Computed values

Calculations on Ca2Si3O8 in P21/c with HSE yield a net spin moment of 0.00 μB per atom.